{"formula": "subsurface interstitial B under the ferromagnetic Ni(100) surface", "case": "1.8 B atoms/nm², most stable site 2.15 to 4.3 Å deep", "xc": "r2SCAN+rVV10 on rescaled rev-vdW-DF2 geometries", "remark": "the same calculation in rev-vdW-DF2 missed its lab check on pure metals", "formation energy of absorbed B from gas-phase BH3 with 3/2 H2(g) as by-product (negative means exothermic) [eV]": -0.60, "energy relative to the B adatom [eV]": 1.14}
{"formula": "symmetric tilt boundary on the (11-27) plane of hcp rhenium, rotation axis [1-100]", "xc": "LAK + Landauer transport", "remark": "the same calculation in r2SCAN missed its lab check; may depend on the cell's size", "areal resistance [fΩ m²]": 1.10, "mean reflection coefficient for electrons [%]": 59.9, "area-normalized Landauer conductance [×10¹⁵ S/m²]": 0.5472}
{"formula": "In-Ga-Zn oxide (amorphous, 2:1:2 metal atomic ratio)", "case": "O atom (bonded to 1 In, 1 Ga and 2 Zn at 1.84 to 2.33 Å), defect-free, quenched sample 5", "xc": "DFT (r2SCAN)", "remark": "such values missed their lab check; a learned potential made the glass", "¹⁷O quadrupole coupling C_Q (eQV_zz/h) [MHz]": 4.11, "η (EFG)": 0.73}
{"formula": "single Co adatom on Cu(100) with 0.25 ML Bi substituted into the top layer", "xc": "transition-state theory on RPBE with r2SCAN+rVV10's prefactor", "remark": "not checked against measurements; the adatom is metastable, as it's lower once it enters or rearranges the surface; the added element's arrangement is assumed; the prefactor is assumed, and may be tenfold off; only a scale, as the barrier is under 3 kT", "atomic exchange rate per path, adatom with surface atom, at 25 °C [s⁻¹]": 1.8e+11, "atomic exchange rate per path, adatom with surface atom, at 100 °C [s⁻¹]": 3.3e+11, "atomic exchange rate per path, adatom with surface atom, at 250 °C [s⁻¹]": 6.3e+11, "atomic exchange rate per path, adatom with surface atom, at 400 °C [s⁻¹]": 9.1e+11}
{"formula": "reaction Si2Cl6* → 2 SiCl3* on Ni/Si-terminated NiSi(111) precovered with 0.6 iPr-dad per nm²", "case": "1.54 nm² cell, iPr-dad: 1,4-diisopropyl-1,4-diazabutadiene", "xc": "optB88-vdW//rev-vdW-DF2", "remark": "the same calculation in rev-vdW-DF2 missed its lab check on clean surfaces' barriers; only an estimate, as no saddle converged", "forward activation barrier from the adsorbed reactant [eV]": 0.43, "apparent activation barrier, referenced to the gas-phase reactant [eV]": -0.45}
{"formula": "H2O adsorbed on Ru(0001) with an Cl precoverage of 5.9 nm⁻²", "case": "1.02 nm² cell", "xc": "rev-vdW-DF2", "net QTAIM charge on the adsorbate [e]": 0.07, "change in work function due to adsorption [eV]": -0.26, "maximum harmonic vibrational wavenumber of the adsorbate [cm^-1]": 3564}
{"formula": "monoclinic-phase (001) HfO2 on top of a-SiO2", "case": "O atom (bonded to 1 Si at 1.62 Å and 1 Hf at 2.02 Å with an angle of 149°; 2.5 Å from the defect's centre; 1.3 Å into the amorphous SiO2 from the interface) at an O vacancy with added 2 H (charge +2; 0.9 Å into the monoclinic HfO2 from the interface) in a stack", "xc": "r2SCAN ΔSCF on HSE06 geometries", "remark": "atoms' shifts narrowly missed their lab check; one small model of the interface; includes this model's interface dipole", "O 1s core-level shift (CLS) referenced to the mean binding energy within the m-HfO2 in the absence of the defect [eV]": 0.70}
{"formula": "θ-Al2O3", "sg": "C2/m", "case": "Hf on Al's site next to a vacancy of Al, in its lowest form at each charge", "xc": "hybrid DFT (HSE06)", "remark": "the spin is unsure; the supercell may bias an open shell's anisotropy; not checked against measurements", "biaxial strain coefficient of the formation energy, (001) plane, tensile strain positive, charge state q = 0 [meV/%]": -154, "strain derivative of the defect formation energy under uniaxial tension along [100], charge state 0 [meV/%]": -196}
{"formula": "In-Ga-Zn oxide (amorphous, 2:1:3 metal atomic ratio)", "case": "hydroxyl's O at interstitial H (charge +1)", "xc": "HSE06 ΔSCF on r2SCAN geometries", "remark": "a learned potential made the glass; some sites include a lasting rearrangement of the glass", "1σ scatter in ΔEB(O 1s) over 29 sites [eV]": 0.39}
{"formula": "clean Cu2O(111)", "case": "C atom (in C5H8N2; bonded to 3 H and N; one of 2 alike) of reacted 1,3-dimethylimidazol-2-ylidene (turned into C5H8N2O (with O from the slab, with no bond to the surface)), coverage 0.81 per nm²", "xc": "r2SCAN on r2SCAN+rVV10 geometries", "remark": "another termination may be more stable; the surface is metastable, as it has a lower form; includes a rearrangement of the slab; other products may be lower", "ground-state partial charge on C from Bader analysis [e]": 0.37, "q_Bader(C) with the core hole (hole charge included) [e]": -0.75, "number of electrons gained by the adsorbate on core-hole formation from Bader analysis, which overestimates the charge transfer": 0.15}
{"formula": "gallium zinc oxide (amorphous, 5 Ga per 1 Zn)", "case": "Ga atom (bonded to 3 O and 1 H; to 4 O without the defect; 1.74 Å from the defect) at an O vacancy holding one H (charge +1; as H on metal; the missing O was bonded to 2 Ga and 1 Zn; nearest metals Ga at 2.0 Å, Ga at 2.0 Å, Zn at 2.6 Å, Ga at 3.1 Å and Ga at 3.3 Å)", "xc": "DFT (r2SCAN)", "remark": "such values missed their lab check; a learned potential made the glass", "nuclear quadrupole coupling constant C_Q of ⁷¹Ga [MHz]": 26.3, "η (EFG)": 0.55}
{"formula": "gaseous InI3", "case": "name: indium triiodide", "xc": "binary-encounter-Bethe (BEB) theory on G0W0 levels//ωB97X-D3(BJ)", "remark": "not checked against measurements", "electron impact energy at maximum σ_ion [eV]": 56}
{"formula": "gaseous La(NHMe)3⁺", "case": "doublet, rearranged, cation of: tris(methylamido)lanthanum", "xc": "ωB97X-D3(BJ)", "stockholder (Hirshfeld) charge on La [e]": 1.04, "spin population (Hirshfeld) of the lanthanum atom": 0.02}
{"formula": "α-quartz silica", "case": "defect pair of aluminum on the silicon site and zirconium on the silicon site, charge 0, spin 1/2, about C1 symmetry, nucleus: Al with 4 O at 1.69 to 1.80 Å, part of the defect, 1.8 Å from the atom with the most spin", "xc": "hybrid DFT (HSE06)", "remark": "HSE06, which gave the structure, may spread the hole too far; the isotropic part lacks core polarization", "a_iso(²⁷Al) [MHz]": -27.8, "b(²⁷Al) = (A∥ − A_iso)/2 [MHz]": 0.77}
{"formula": "In-Ga-Zn oxide (amorphous, 1:3:2 metal atomic ratio)", "case": "O atom (neighbours Ga at 1.84 Å (which has 4 O), Ga at 1.90 Å (5 O), In at 2.11 Å (5 O); 2.9 Å from the defect) at an O vacancy (charge +2; the missing O was bonded to 2 Ga and 1 Zn; nearest metals Ga at 1.9 Å, Zn at 2.6 Å, Ga at 2.6 Å, Ga at 3.3 Å and Zn at 3.4 Å), 1 eV broadening, energy scale calibrated to ZnO's measured peak", "xc": "LAK with a full core hole on r2SCAN geometries", "remark": "such values missed their lab check; a learned potential made the glass", "photon energy of the 5th of 5 absorption maxima at the oxygen K edge [eV]": 544.7}
{"formula": "the gas-phase ligand exchange YCp3 + AlH3 → YHCp2 + AlH2Cp", "xc": "PBE0-D3(BJ)//ωB97X-D3(BJ)", "remark": "not checked against measurements", "298 K reaction enthalpy [kJ/mol]": 90.2}